O-deficient site (V_O) with 2 H added, close to the a-Al2O3/a-InGaZn4O7 interface, in the amorphous InGaZn4O7, 6.4 Å away from interface 1 | r2SCAN (remark: one site in one model; a lower structure may be missing; the passivant doesn't stay bonded at the defect; includes a wider rearrangement of the stack; not checked against measurements) | binding energy (positive if bound) relative to 2 separate atoms of interstitial H 6.9 Å into the amorphous InGaZn4O7, Fermi level at the VBM of amorphous InGaZn4O7 -0.56 eV | EB (bound if positive) relative to 2 separate interstitial H atoms at 6.9 Å in a-InGaZn4O7, for EF = E_midgap(a-InGaZn4O7) -0.56 eV